DFT results

compound; system; functional; remark; result
amorphous 2:1:1 indium-gallium-zinc oxide; O atom (bonded to 1 Ga and 3 Zn at 1.84 to 2.49 Å), pristine structure from quench run 3; HSE06 on r²SCAN geometries; "such values missed their lab check; a learned potential made the glass"; oxygen-17 quadrupolar coupling C_Q 4.48 MHz
amorphous InGaZnO4 with a low mass density of 4.75 g cm⁻³; "O atom (bonded to 2 Ga and 1 Zn; 3.56 Å from the defect) at interstitial H (charge -1; as a hydroxyl; nearest metals Ga at 2.4 Å, Zn at 2.7 Å, In at 2.7 Å, In at 2.9 Å and Ga at 2.9 Å)"; LAK on r²SCAN geometries; "such values missed their lab check; a learned potential made the glass; it may ionize in a larger cell; metals trap two of the electrons, and in HSE06 such forms are almost never as stable as charge +1"; oxygen-17 quadrupolar coupling C_Q 5.43 MHz
amorphous In2O3; "O atom (bonded to 4 In; to 3 In without the defect; 3.71 Å from the defect) at interstitial H (charge -1; as a hydroxyl; nearest metals In at 2.6 Å, In at 2.7 Å, In at 3.0 Å, In at 3.2 Å and In at 3.2 Å)"; LAK on r²SCAN geometries; "such values missed their lab check; a learned potential made the glass; it may ionize in a larger cell; metals trap two of the electrons, and in HSE06 such forms are almost never as stable as charge +1; includes a lasting rearrangement of the glass"; oxygen-17 quadrupolar coupling C_Q 2.54 MHz
amorphous 4:2:3 indium-gallium-zinc oxide; "O atom (bonded to 3 In and 1 Zn; 2.76 Å from the defect) at interstitial H (charge -1; as a hydroxyl; nearest metals Zn at 2.5 Å, In at 2.5 Å, In at 2.5 Å, In at 2.7 Å and Zn at 2.9 Å)"; LAK on r²SCAN geometries; "such values missed their lab check; a learned potential made the glass; it may ionize in a larger cell; metals trap two of the electrons, and in HSE06 such forms are almost never as stable as charge +1; the sign means little, as η is near 1"; oxygen-17 quadrupolar coupling C_Q -1.57 MHz
amorphous 5:1:6 indium-gallium-zinc oxide; "O atom (bonded to 3 In and 1 Zn; 3.77 Å from the defect) at an O vacancy holding two H (charge +2; as one H on metal and a hydroxyl; the missing O was bonded to 3 In; nearest metals In at 2.0 Å, In at 2.3 Å, In at 2.6 Å, In at 2.9 Å and In at 3.3 Å)"; r²SCAN; "such values missed their lab check; a learned potential made the glass; the sign means little, as η is near 1"; "oxygen-17 quadrupolar coupling C_Q 1.96 MHz; electric-field-gradient (EFG) asymmetry η 0.96"
amorphous 1:1:4 indium-gallium-zinc oxide; "O atom (bonded to 4 Zn; 3.12 Å from the defect) at interstitial H (charge -1; as H on metal; nearest metals Zn at 1.7 Å, Zn at 1.8 Å, Zn at 2.4 Å, Zn at 2.6 Å and Zn at 2.6 Å)"; LAK on r²SCAN geometries; "such values missed their lab check; a learned potential made the glass; usually not the lowest form at this charge"; oxygen-17 quadrupolar coupling C_Q -1.88 MHz
amorphous Ga-Zn mixed oxide with a molar Ga-to-Zn ratio of 5:1; "O atom (bonded to 2 Ga and 1 Zn; 2.63 Å from the defect) at interstitial H (charge -1; as a hydroxyl; nearest metals Ga at 2.4 Å, Ga at 2.6 Å, Ga at 2.6 Å, Ga at 2.8 Å and Zn at 2.8 Å)"; r²SCAN; "such values missed their lab check; a learned potential made the glass; it may ionize in a larger cell; metals trap two of the electrons, and in HSE06 such forms are almost never as stable as charge +1; includes a lasting rearrangement of the glass"; "oxygen-17 quadrupolar coupling C_Q 5.33 MHz; electric-field-gradient (EFG) asymmetry η 0.19"
amorphous In-Ga mixed oxide with a molar In-to-Ga ratio of 3:1; O atom (bonded to 3 In at 2.07 to 2.13 Å), pristine structure from quench run 4; HSE06 on r²SCAN geometries; "such values missed their lab check; a learned potential made the glass"; oxygen-17 quadrupolar coupling C_Q 6.26 MHz
amorphous In-Ga mixed oxide with a molar In-to-Ga ratio of 1:1; "O atom (bonded to 2 In and 1 Ga; 3.38 Å from the defect) at an O vacancy holding one H (charge -1; as H on metal; the missing O was bonded to 2 In and 1 Ga; nearest metals In at 1.8 Å, In at 2.1 Å, Ga at 2.1 Å, In at 3.7 Å and Ga at 3.7 Å)"; LAK on r²SCAN geometries; "such values missed their lab check; a learned potential made the glass; metals trap two of the electrons, and in HSE06 such forms are almost never as stable as charge +1"; oxygen-17 quadrupolar coupling C_Q 4.27 MHz
Ga2O3 in the amorphous phase; O atom (bonded to 3 Ga at 1.85 to 1.96 Å), pristine structure from quench run 1; r²SCAN with semicore states; "such values missed their lab check; a learned potential made the glass"; oxygen-17 quadrupolar coupling C_Q 5.92 MHz
amorphous 1:3:2 indium-gallium-zinc oxide; O atom (bonded to 1 In, 1 Ga and 1 Zn at 1.86 to 2.32 Å), pristine structure from quench run 2; LAK on r²SCAN geometries; "such values missed their lab check; a learned potential made the glass"; oxygen-17 quadrupolar coupling C_Q -2.49 MHz
amorphous 1:1:2 indium-gallium-zinc oxide; "O atom (bonded to 2 In and 2 Zn; 3.90 Å from the defect) at interstitial H (charge -1; as H on metal; nearest metals Ga at 1.6 Å, Zn at 1.9 Å, Zn at 2.3 Å, In at 3.0 Å and Zn at 3.2 Å)"; HSE06 on r²SCAN geometries; "such values missed their lab check; a learned potential made the glass; usually not the lowest form at this charge; includes a lasting rearrangement of the glass"; oxygen-17 quadrupolar coupling C_Q 3.16 MHz
amorphous Ga-Zn mixed oxide with a molar Ga-to-Zn ratio of 1:1; "O atom (bonded to 2 Ga and 1 Zn; 2.95 Å from the defect) at an O vacancy holding one H (charge +1; as H on metal; the missing O was bonded to 2 Ga and 2 Zn; nearest metals Zn at 1.6 Å, Zn at 1.9 Å, Ga at 3.1 Å, Zn at 3.1 Å and Ga at 3.2 Å)"; HSE06 on r²SCAN geometries; "such values missed their lab check; a learned potential made the glass; includes a lasting rearrangement of the glass"; oxygen-17 quadrupolar coupling C_Q 6.23 MHz
amorphous In-Ga mixed oxide with a molar In-to-Ga ratio of 2:1; "O atom (bonded to 4 In; 3.23 Å from the defect) at interstitial H (charge -1; as a hydroxyl; nearest metals In at 2.5 Å, Ga at 2.5 Å, In at 2.6 Å, In at 2.6 Å and In at 2.9 Å)"; HSE06 on r²SCAN geometries; "such values missed their lab check; a learned potential made the glass; it may ionize in a larger cell; metals trap two of the electrons, and in HSE06 such forms are almost never as stable as charge +1; includes a lasting rearrangement of the glass"; oxygen-17 quadrupolar coupling C_Q 3.76 MHz
amorphous 2:1:2 indium-gallium-zinc oxide; O atom (bonded to 1 In and 2 Ga at 1.84 to 2.38 Å), pristine structure from quench run 4; r²SCAN with semicore states; "such values missed their lab check; a learned potential made the glass"; oxygen-17 quadrupolar coupling C_Q 3.09 MHz
amorphous 3:1:1 indium-gallium-zinc oxide; "O atom (bonded to 3 In and 1 Zn; 3.23 Å from the defect) at an O vacancy (charge +2; the missing O was bonded to 3 In; nearest metals In at 2.1 Å, In at 2.2 Å, In at 2.3 Å, In at 3.2 Å and In at 3.3 Å)"; LAK on r²SCAN geometries; "such values missed their lab check; a learned potential made the glass"; oxygen-17 quadrupolar coupling C_Q -1.59 MHz
amorphous In-Ga-Zn oxide (In:Ga:Zn = 10:1:1); "O atom (bonded to 4 In; to 3 In without the defect; 3.76 Å from the defect) at an O vacancy holding one H (charge +1; as H on metal; the missing O was bonded to 4 In; nearest metals In at 2.2 Å, In at 2.2 Å, In at 2.3 Å, In at 2.3 Å and In at 3.4 Å)"; HSE06 on r²SCAN geometries; "such values missed their lab check; a learned potential made the glass"; oxygen-17 quadrupolar coupling C_Q 3.71 MHz
amorphous 1:3:6 indium-gallium-zinc oxide; O atom (bonded to 1 Ga and 3 Zn at 1.92 to 2.04 Å), pristine structure from quench run 1; HSE06 on r²SCAN geometries; "such values missed their lab check; a learned potential made the glass"; oxygen-17 quadrupolar coupling C_Q -2.58 MHz
amorphous 3:1:2 indium-gallium-zinc oxide; O atom (bonded to 2 In and 1 Ga at 1.90 to 2.20 Å), pristine structure from quench run 6; LAK on r²SCAN geometries; "such values missed their lab check; a learned potential made the glass"; oxygen-17 quadrupolar coupling C_Q -4.10 MHz
amorphous 4:1:1 indium-gallium-zinc oxide; "O atom (of a hydroxyl; neighbours In at 2.13 Å (which has 5 O), In at 2.37 Å (5 O), In at 2.45 Å (6 O); H at 0.980 Å; 0.98 Å from the defect) at interstitial H (charge -1; as a hydroxyl; nearest metals In at 2.4 Å, Zn at 2.5 Å, In at 2.5 Å, In at 2.8 Å and In at 2.9 Å)"; r²SCAN; "such values missed their lab check; a learned potential made the glass; metals trap two of the electrons, and in HSE06 such forms are almost never as stable as charge +1; includes a lasting rearrangement of the glass"; "oxygen-17 quadrupolar coupling C_Q -5.32 MHz; electric-field-gradient (EFG) asymmetry η 0.65"
amorphous Ga-Zn mixed oxide with a molar Ga-to-Zn ratio of 1:5; "O atom (bonded to 4 Zn; 2.73 Å from the defect) at interstitial H (charge +1; as a hydroxyl; nearest metals Zn at 2.4 Å, Zn at 2.6 Å, Zn at 2.6 Å, Zn at 2.6 Å and Zn at 2.7 Å)"; LAK on r²SCAN geometries; "such values missed their lab check; a learned potential made the glass; the sign means little, as η is near 1"; oxygen-17 quadrupolar coupling C_Q -1.33 MHz
amorphous 2:3:1 indium-gallium-zinc oxide; "O atom (bonded to 2 In and 1 Ga; 3.61 Å from the defect) at interstitial H (charge +1; as a hydroxyl; nearest metals Ga at 2.4 Å, Ga at 2.7 Å, In at 2.7 Å, Zn at 2.8 Å and Ga at 2.9 Å)"; LAK on r²SCAN geometries; "such values missed their lab check; a learned potential made the glass"; oxygen-17 quadrupolar coupling C_Q 4.37 MHz
amorphous In-Zn mixed oxide with a molar In-to-Zn ratio of 1:3; "O atom (bonded to 2 In and 2 Zn; to 3 In and 1 Zn without the defect; 2.17 Å from the defect) at an O vacancy holding one H (charge -1; as H on metal; the missing O was bonded to 3 In and 1 Zn; nearest metals In at 1.7 Å, Zn at 2.0 Å, Zn at 2.2 Å, Zn at 2.7 Å and Zn at 3.0 Å)"; HSE06 on r²SCAN geometries; "such values missed their lab check; a learned potential made the glass; it may ionize in a larger cell; metals trap two of the electrons, and in HSE06 such forms are almost never as stable as charge +1"; oxygen-17 quadrupolar coupling C_Q 3.94 MHz
amorphous 5:1:3 indium-gallium-zinc oxide; "O atom (bonded to 3 In; 2.89 Å from the defect) at an O vacancy holding two H (charge +2; as one H on metal and a hydroxyl; the missing O was bonded to 3 In and 1 Zn; nearest metals In at 2.1 Å, In at 2.1 Å, In at 2.6 Å, Zn at 2.7 Å and In at 3.6 Å)"; HSE06 on r²SCAN geometries; "such values missed their lab check; a learned potential made the glass; includes a lasting rearrangement of the glass"; oxygen-17 quadrupolar coupling C_Q 4.96 MHz
amorphous 3:2:1 indium-gallium-zinc oxide; "O atom (bonded to 3 In; to 4 In without the defect; 2.10 Å from the defect) at an O vacancy (charge +2; the missing O was bonded to 2 In and 1 Zn; nearest metals In at 2.3 Å, In at 2.6 Å, Zn at 2.8 Å, Ga at 2.9 Å and Ga at 3.4 Å)"; r²SCAN; "such values missed their lab check; a learned potential made the glass"; "oxygen-17 quadrupolar coupling C_Q 5.11 MHz; electric-field-gradient (EFG) asymmetry η 0.45"
amorphous 1:2:1 indium-gallium-zinc oxide; "O atom (bonded to 2 In and 1 Ga; 2.96 Å from the defect) at an O vacancy (charge 0; the missing O was bonded to 3 In and 1 Ga; nearest metals In at 1.3 Å, Ga at 2.0 Å, In at 2.4 Å, In at 2.5 Å and Zn at 3.1 Å)"; LAK on r²SCAN geometries; "such values missed their lab check; a learned potential made the glass"; oxygen-17 quadrupolar coupling C_Q 5.37 MHz
amorphous In-Ga mixed oxide with a molar In-to-Ga ratio of 1:5; "O atom (bonded to 3 Ga; 3.85 Å from the defect) (the higher in coupling of 2 such) at interstitial H (charge +1; as a hydroxyl; nearest metals Ga at 2.4 Å, Ga at 2.6 Å, In at 2.7 Å, Ga at 2.9 Å and Ga at 3.6 Å)"; r²SCAN; "such values missed their lab check; a learned potential made the glass"; "oxygen-17 quadrupolar coupling C_Q 6.21 MHz; electric-field-gradient (EFG) asymmetry η 0.14"